A Zn atom (bonded to 4 O; 2.95 Å from the defect) at an O vacancy with one H 3.6 Å away (charge -1; as H on metal; the missing O was bonded to 1 In and 3 Zn; the metals nearest to the vacant site are In at 2.0 Å, Zn at 2.1 Å, In at 2.4 Å, In at 2.6 Å and Zn at 3.1 Å) in amorphous InZnO_x (In/Zn = 1/1) was studied in LAK on r²SCAN geometries (remark: such values missed their lab check; a learned potential made the glass; it may ionize in a larger cell; metals trap two of the electrons, and in HSE06 such forms are almost never as stable as charge +1), where its ⁶⁷Zn quadrupole coupling C_Q (eQV_zz/h) equals -26.1 MHz.